{"compound": "substitutional Ru on one Al site 2.8 Å below the Al-terminated RuAl(100) surface", "method": "rev-vdW-DF2", "remark": "this method missed its lab check on pure metals; magnetic, but relaxed without spin", "substitution energy (Ru taken from solid Ru, Al returned to solid Al) [eV]": 2.32}
{"compound": "ZnInGaO4", "space_group": "#160", "system": "Zr replacing Ga (Zr_Ga), orientationally averaged, ordered configuration, 1×10²⁰ cm⁻³ defects in the +1 charge state, without scattering by free carriers", "method": "PBEsol (partly with r2SCAN force constants) + T-matrix and Boltzmann transport", "remark": "the same calculation in r2SCAN missed its lab check on dopants that give free carriers; the defect's scattering is probably a little low; the real, disordered material conducts heat much less well", "lattice thermal conductivity at 300 K (free paths limited by boundaries to 20 nm) [W/(m K)]": 5.16, "lattice thermal conductivity at 300 K (free paths limited by boundaries to 100 nm) [W/(m K)]": 9.17, "lattice thermal conductivity at 300 K (free paths limited by boundaries to 1000 nm) [W/(m K)]": 15.6}
{"compound": "quartz (SiO2)", "space_group": "#154", "system": "Sn–Cu complex (Sn_Si–Cu_i), charge +1, atom: O with 1 Si at 1.65 Å, 1 Cu at 1.89 Å and 1 Sn at 1.99 Å, 1.9 Å from the defect", "method": "PBEsol ΔSCF on r2SCAN geometries", "remark": "such values missed their lab check", "core-level O 1s binding-energy shift (relative to the perfect crystal) [eV]": 1.18}
{"compound": "amorphous In-Ga-Zn oxide (In:Ga:Zn = 3:1:1)", "system": "In atom (bonded to 5 O; to 6 O without the defect; 2.72 Å from the defect) at an O vacancy holding two H (charge +2; as one H on metal and a hydroxyl; the missing O was bonded to 3 In; nearest metals In at 1.8 Å, In at 2.5 Å, In at 2.7 Å, Zn at 3.3 Å and In at 3.5 Å)", "method": "LAK on r2SCAN geometries", "remark": "such values missed their lab check, which had only other elements; a learned potential made the glass", "quadrupole coupling C_Q of ¹¹⁵In [MHz]": 354}
{"compound": "O(2×2)/Ru(0001) surface with hcp-site O at 1/4 ML coverage", "system": "I atom (bonded to 3 Ru of the surface; one of 3 alike) of reacted SiI4 (split into ISi (on O and Ru) and 3 × I (on Ru)), at a coverage of 0.99/nm²", "method": "RPBE ΔSCF on r2SCAN+rVV10 geometries", "remark": "its lab check passed, but had no case like this; other products may be lower", "core-level I 3d5/2 binding energy (from the Fermi level, calibrated to one measured line) [eV]": 619.76}
{"compound": "Au substituting for S in free-standing monolayer 2H-WS2", "method": "HSE06", "remark": "such sites, shapes and spins missed their lab check", "net spin moment (charge -1) [μB]": 2, "distance from the Au atom to its nearest neighbour, W (charge -1) [Å]": 2.74, "Bader charge of the Au atom (charge -1) [e]": -0.27}
{"compound": "gaseous BH3(thf)", "system": "name: trihydrido(tetrahydrofuran)boron", "method": "B2GP-PLYP-D3(BJ)//ωB97X-D3(BJ)", "remark": "not checked against measurements; the ion is at best metastable", "anion vertical detachment energy (the anion is in loosely held pieces) [eV]": 0.23}
{"compound": "InP", "system": "indium–phosphorus divacancy (V_In–V_P), charge 0, atom: In with 3 P at 2.49 to 2.52 Å, 3.1 Å from the defect", "method": "r2SCAN ΔSCF", "remark": "such values missed their lab check, which had only other elements; one k-point can split like atoms by about 0.3 eV", "core-level In 3d binding-energy shift (relative to the perfect crystal) [eV]": 0.69, "initial-state part of the In 3d shift (relative to the perfect crystal) [eV]": 0.71, "final-state (screening) part of the In 3d shift (relative to the perfect crystal) [eV]": -0.02}
{"compound": "Sn at the coincidence boundary between Cu (111) and Ru (0001)", "system": "substituting on the most compressed Cu site, one solute atom per 0.72 nm², matched at 13:12 surface cells, rotated by 16.1°, Ru strained by -2.7% and -2.7%", "method": "r²SCAN", "remark": "not checked against measurements; an idealized interface, with no sites tried inside the Ru", "segregation energy from a substitutional site in bulk Cu (negative if bound) [eV]": 0.08}
{"compound": "CNH* ⟶ CN* + H* at the Si-terminated (011) facet of RhSi (MnP structure type, lattice constants b < a < c)", "method": "RPBE//rev-vdW-DF2", "activation barrier from the adsorbed reactant [eV]": 0.88}
{"compound": "surface reaction Me-amd(ads) + CH3CH2OH(ads) → HMe-amd(ads) + CH3CH2O(ads) on Ni(111)", "system": "HMe-amd: N,N'-dimethylacetamidine, Me-amd: N,N'-dimethylacetamidinate", "method": "harmonic transition-state theory on optB88-vdW//rev-vdW-DF2", "remark": "the same calculation in rev-vdW-DF2 missed its lab check on barriers", "log10 of the forward rate constant in s⁻¹ (200 °C, per site at unit coverages)": 10.2, "log10 of the forward rate constant in s⁻¹ (300 °C, per site at unit coverages)": 10.3, "log10 of the forward rate constant in s⁻¹ (400 °C, per site at unit coverages)": 10.4, "log10 of the backward rate constant in s⁻¹ (300 °C, per site at unit coverages)": 10.0}
{"compound": "surface step SiI2OC(CH3)(CHC(CH3)(O))* → SiIOC(CH3)(CHC(CH3)(O))* + I* on the Ni/Si-terminated NiSi(111) surface", "method": "r2SCAN+rVV10//rev-vdW-DF2", "remark": "not checked against measurements", "reaction energy (each species adsorbed separately) [eV]": -0.62}
{"compound": "the hcp Ru(0001) / 15 atomic planes of N-terminated rock-salt TiN(111) / hcp Ru(0001) junction", "system": "listed from the bottom up, matched at 9:7:9 surface cells, strained by up to 1.6%, each crystal's close-packed rows turned from the last one's by 19° then 19°", "method": "LAK + Landauer transport", "remark": "the same calculation in r2SCAN missed its lab check on sharp joins of pure metals; an idealized interface", "specific resistance [fΩ m²]": 2.32, "mean electron reflection probability [%]": 80.0, "Landauer conductance per area [×10¹⁵ S/m²]": 0.3443}
{"compound": "o-HfO2", "space_group": "#29", "system": "Re replacing Hf (Re_Hf)", "method": "DD-RSH-CAM", "remark": "spin-orbit coupling matters here, and is left out; less sure for a partly filled d or f shell; a charge may not be stable", "transition level above valence band (-1/-2) [eV]": 5.71, "transition level below conduction band (-1/-2) [eV]": 1.39, "transition level above valence band (-2/-3) [eV]": 5.73, "transition level below conduction band (-2/-3) [eV]": 1.37}
{"compound": "amorphous In-Zn oxide (In:Zn = 1:1)", "system": "O atom (bonded to 2 In and 1 Zn at 2.02 to 2.22 Å), defect-free, quenched sample 3", "method": "r²SCAN", "remark": "such values missed their lab check; a learned potential made the glass", "quadrupole coupling C_Q of ¹⁷O [MHz]": 2.21, "field-gradient asymmetry η": 0.88}
{"compound": "wurtzite AlN co-doped with Li (2.08% of cation sites) and Hf (4.17% of cation sites)", "system": "σ = 0, monodomain, single SQS configuration, Al45Hf2LiN48", "method": "PBEsol", "remark": "not checked against measurements", "elastic constant C11 [GPa]": 354, "elastic constant C12 [GPa]": 135, "elastic constant C13 [GPa]": 112, "elastic constant C33 [GPa]": 311, "elastic constant C44 [GPa]": 105}